Simulation summary

Calculations on CdSeCl (P2/m, no. 10) with r2SCAN+rVV10 yield a ΔH<sub>f</sub> of -0.88 eV/atom.
Calculations on Mo<sub>2</sub>Co<sub>3</sub>Si (P6<sub>3</sub>/mmc, no. 194) with r2SCAN yield a Curie–Weiss temperature of -48 K.
Calculations on Ca<sub>2</sub>U<sub>2</sub>O<sub>7</sub> (P-1, no. 2) with r2SCAN+U yield a volume magnetization μ<sub>0M</sub> of 0.14 T.
With r2SCAN shifted to the HSE06 gap, we obtain for CaTiN<sub>2</sub> (Pna2<sub>1</sub>, no. 33) a long-wavelength limit of the optical refractive index n<sub>∞</sub> of 2.42, a high-frequency relative permittivity of 5.87, an index of refraction at 589 nm of 2.57, a birefringence in the long-wavelength limit of 0.054, a birefringence value (Δn) at λ = 589 nm of 0.070 and an Abbe number (ν<sub>d</sub>) of 13.
Calculations on C15H13NiS4 (P-1) with r2SCAN+rVV10 yield an electron effective mass for density of states calculations of 13 m_e, an effective conduction band density of states (300 K) of 1.1e+21 per cm³, a ΔE to next CB (same spin) of 0.30 eV, a hole eff. mass of 13 m_e, a valence-band density-of-states effective mass of 7.0 m_e and a VB effective density of states at room temperature of 4.6e+20 per cm³.
With r2SCAN, we obtain for IrCu<sub>5</sub>Al<sub>6</sub> (Immm, no. 71) a closest Cu–Al contact distance of 2.54 Å and a closest Ir–Al contact distance of 2.58 Å.
With r2SCAN+U, we obtain for K<sub>2</sub>Cr<sub>3</sub>Cl<sub>2</sub>F<sub>6</sub> (P2<sub>1</sub>/c, no. 14) an energy above the convex hull of 0.0 meV per atom and a volumetric mass density of 3.03 g/cm³.
With r2SCAN+rVV10 shifted to the HSE06 gap, we obtain for HgCd2Cl6 (C2/m) a refractive index for 589 nm light polarised at an angle of 32° to the a-axis of 1.92, a refractive index n along [010] at λ = 589 nm of 1.97 and a refractive index at 43° from [001] at a wavelength of 589 nm of 1.97.
Calculations on NiFe(BO<sub>3</sub>)<sub>2</sub> (R-3, no. 148) with r2SCAN+U yield a magnetic moment on the nickel atom of 1.52 μ_B and a magnetic moment on the iron atom of 3.93 μ_B.
With r2SCAN, we obtain for Nb<sub>4</sub>VGe<sub>3</sub> (I4/mcm, no. 140) a mean atomic volume of 16.0 A^3/atom.
Calculations on BaMn<sub>3</sub>(PO<sub>4</sub>)<sub>3</sub> (Imma, no. 74) with HSE06 yield a calculated bandgap energy of 1.37 eV.
Calculations on EuYCuSeS<sub>2</sub> (Cmcm, no. 63) with r2SCAN yield a closest Cu–S contact distance of 2.31 Å, a closest Cu–Se contact distance of 2.47 Å, a closest Y–S contact distance of 2.75 Å and a closest Eu–S contact distance of 3.01 Å.
With r2SCAN, we obtain for YCmO<sub>4</sub> (R-3m, no. 166) a ρλ along the worst axis of 43.7 ×10⁻¹⁶ Ω m² and a spin polarisation of the current of 100 %.
Calculations on Pd<sub>5</sub>Te<sub>2</sub> (C2/m, no. 12) with r2SCAN yield a per-atom electron population of the occupied Pd(4d) states of 9.3, an occupied Pd 4d band centre relative to E<sub>F</sub> of -2.75 eV, a per-atom electron population of the occupied Te(5s) states of 1.8, an occupied Te 5s band centre relative to E<sub>F</sub> of -12.43 eV, a per-atom electron population of the occupied Te(5p) states of 4.0 and an occupied Te 5p band centre relative to E<sub>F</sub> of -4.93 eV.
Calculations on Sc<sub>3</sub>Zn<sub>2</sub> (P4/mmm, no. 123) with r2SCAN yield a ratio of absorption cross-section to particle volume for a small sphere suspended in water at wavelengths of 400 to 700 nm of 19 μm²/μm³ and a ratio of absorption cross-section to particle volume for a small sphere suspended in water at wavelengths of 700 to 1350 nm of 7.4 μm²/μm³.
Calculations on TiNi9As2 (P4/mmm) with r2SCAN yield a real relative permittivity (n² − k²) at 633 nm of -8.2 and an ε<sub>2</sub> at 633 nm of 27.